First-principles data

formula, symmetry, theory, In–Se nearest-neighbor distance [Å], Mn–Se nearest-neighbor distance [Å], Sr–Se nearest-neighbor distance [Å]
Sr2MnInSe5, Cmc21, r²SCAN+rVV10, 2.51, 2.58, 3.02